Simulation summary

At the DFT (PBEsol) level, fcc Ir (perfect crystal) ((210) planes pulled apart along their normal at 0 K, in-plane lattice constrained, no shear, smallest repeat cell with slip ruled out, positive for tension) shows a normal stress (at 0% strain) of -0.2 GPa, a normal stress (at 3% strain) of 18.1 GPa, a normal stress (at 6% strain) of 31.7 GPa, a normal stress (at 9% strain) of 41.2 GPa, a normal stress (at 12% strain) of 47.1 GPa and a normal stress (at 15% strain) of 49.8 GPa.
At the r2SCAN meta-GGA level, a Ga atom (bonded to 5 O; 3.35 Å from the defect) at interstitial H (charge +1; as a hydroxyl; nearest metals Ga at 2.4 Å, In at 2.7 Å, Ga at 3.0 Å, Zn at 3.1 Å and Ga at 3.4 Å) in amorphous mixed oxide of indium, gallium and zinc in the atomic proportions 1:4:1 (remark: such values missed their lab check; a learned potential made the glass) shows a quadrupole coupling C_Q of ⁷¹Ga of -11.4 MHz and a field-gradient asymmetry η of 0.74.
According to RPBE, CoSi2(111) (Si-terminated)/Ru(0001) CSL interface with Cu in place of Co (1 solute per 0.86 nm², 7:13 surface unit cell match, twist angle 5.2°, Ru strain 2% and 2%) (remark: the same calculation in r2SCAN missed its lab check; an idealized interface, with no sites tried inside the Ru; the conductor would break within itself first) has a Rice-Wang change in the work of separation per solute atom (negative if embrittling) (solute on the CoSi2 fracture surface) of -0.24 eV.
At the optB88-vdW//rev-vdW-DF2 level, the reaction CH2OH* → CH2* + OH* on Al/Cu-terminated θ-CuAl2(101) (remark: not checked against measurements) shows a reaction energy (each species adsorbed separately) of -1.14 eV.
According to optB88-vdW on rev-vdW-DF2 geometries, an ordered monolayer of the thiol C6H6S (R-SH → RS* + ½ H2, R = phenyl) on pristine Ru(0001) (remark: not checked against measurements; a small difference, which magnifies errors; at one density or more, a ring has leant over, and binds through its carbons) has a reaction energy per added molecule (on going from 3.97 to 4.54 per nm², negative if favourable) of -2.0 eV.
At the r2SCAN meta-GGA level, an In atom (with a share of the trapped electrons; neighbours O at 2.15, 2.21, 2.28, 2.31 and 2.34 Å; nearest metal Zn at 2.74 Å; 1.95 Å from the defect) at an O vacancy (charge 0; the missing O was bonded to 3 In and 2 Zn; nearest metals Zn at 1.6 Å, In at 1.9 Å, In at 2.4 Å, Zn at 2.4 Å and In at 2.7 Å) in amorphous In-Zn oxide (In:Zn = 1:2) (remark: a learned potential made the glass; includes a lasting rearrangement of the glass) shows a gain of s electrons in the atom's sphere (relative to the same atom without the defect) of 0.10.
According to DD-PBE0 on HSE06 geometries, the V_O–V_O center in monoclinic Ga2O3 (charge +1, spin 1/2, on the O site with 3 Ga at a mean 1.91 Å and the O site with 3 Ga at a mean 1.87 Å, about C1 symmetry, nucleus: Ga with 3 O at 1.87 to 1.91 Å and 1 Ga at 2.56 Å, 2.56 Å from the atom with the most spin) (remark: this charge is never the stable one) has a quadrupole coupling eQVzz/h of ⁶⁹Ga of 28.6 MHz and a net spin on the atom (in its Voronoi cell) of 0.134 electrons.
At the r²SCAN+rVV10 level, atomic N on bare m-ZrO2 (001) (surface concentration 0.93E14 cm-2) (remark: distant slab atoms move, so it may depend on the cell's size; the surface is metastable, as it has a lower form; a bond of the surface opens) shows a shortest bond from adsorbate N to surface Zr of 2.22 Å and a shortest bond from adsorbate N to surface O of 1.33 Å.
According to r²SCAN+rVV10, an F atom (bonded to C; F-C 1.30 Å; one of 2 alike) of intact adsorbed hexafluorobutadiene on bare, unpassivated (001) surface of the monoclinic polymorph of HfO2 (areal coverage of 0.95 per square nanometer) (remark: the surface is metastable, as it has a lower form; at best metastable, as a reacted form is lower; a bond of the surface opens) has a height above the adsorbate-free surface's top heavy atom of 4.0 Å.
At the DD-PBE0 level, substitutional hydrogen on an oxygen site, H_O, in amorphous indium tin zinc oxide (In:Sn:Zn = 4:1:1) (remark: a learned potential made the glass; not checked against measurements) shows a standard deviation over sites of the reaction energy per H of filling the vacancy from H2 gas (charge 0 when empty and +1 when filled, Fermi level at the conduction band minimum) of 0.29 eV and a standard deviation over sites of the reaction energy per H of filling the vacancy from H2 gas (charge +2 when empty and +1 when filled, Fermi level at the conduction band minimum) of 0.47 eV.
According to HSE06 hybrid DFT, Co on Nb's site in ferroelectric LiNbO3 in R3c (remark: less sure for a partly filled d or f shell; a charge may not be stable; the host's gap is unsure; this method missed its lab check) has a transition level above valence band (-3/-4) of 4.99 eV and a transition level below conduction band (-3/-4) of 0.14 eV.
According to r2SCAN meta-GGA, Mn on Al's site in rhombohedral LaAlO3 in R-3c (in its lowest form at each charge) (remark: rough, as the host's stress is far from linear; the supercell may bias an open shell's anisotropy; not checked against measurements) has a slope of the formation energy with tensile biaxial strain in the (001) plane (charge -1, Fermi level at the valence band top) of -275 meV/% and a slope of the formation energy with tensile strain under uniaxial stress along [100] (charge -1, Fermi level at the valence band top) of -62 meV/%.
According to r2SCAN meta-GGA, the Al_Zn–V_Zn center in zincite (ZnO) (charge -1, C1 symmetry, local vibrational mode: the 5th highest of 7 found about its light atoms, in a phonon gap) (remark: its lab check passed, but had no case like this; the defect has a further local mode, which wasn't calculated) has a harmonic wavenumber of 348 cm-1.
At the HSE06 on r²SCAN geometries level, Ag interstitial at the perfect screw (0°) dislocation in Si in Fd-3m, No. 227 (Burgers vector 1/2⟨110⟩, line along ⟨110⟩, core structure: glide set, reconstructed with a double period, one defect per 15.4 Å of line) (remark: not checked against measurements) shows a most stable charge state (at the core, Fermi level at mid-gap) of 1 e and a most stable charge state (in the bulk, Fermi level at mid-gap) of 1 e.
According to PBE0-D4//rev-vdW-DF2, solid Fe(C8H13O3)3 (C8H13O3 has SMILES CC([O-])=CC(=O)OC(C)(C)C) (molecular solid, space group: P21/c, formula units per primitive cell: 4) (remark: the same calculation in rev-vdW-DF2 missed its lab check on differences between like compounds) has a static sublimation energy (no vibrations) of 137.7 kJ/mol, a sublimation enthalpy at 298 K (estimated as the static energy minus 2RT) of 132.7 kJ/mol and a D4 dispersion part of the static sublimation energy of 163.6 kJ/mol.
According to PBEsol ΔSCF on r²SCAN geometries, the Hf_Si–V_O center in quartz (SiO2) in P3_221, No. 154 (charge +2, atom: O with 3 Si at 1.77 to 1.84 Å, 1.8 Å from the defect) (remark: such values missed their lab check; an unsure alignment) has a core-level O 1s binding-energy shift (relative to the perfect crystal) of 3.31 eV.